Simulation summary

Formula & Symmetry & Case & Method & Work function Φ [eV] \\
\hline
RuGa2 & Fddd & (001) surface, 8.7 Å film & r2SCAN & 4.4 \\